Within SevenNet-l3i5 (machine-learned potential), ScNbMo2Fe2 [Imm2] (-1% uniaxial strain along [010]) is found to have an energy relative to the unstrained cell of 0.532 meV/atom and a uniaxial stress, positive in tension of -1.057 GPa.
B3 AlSb (biaxially strained by -1.2% in the (001) plane) was studied in r2SCAN, where its energy relative to the unstrained cell equals 2.391 meV/atom and its mean in-plane stress, positive in tension equals -1.100 GPa.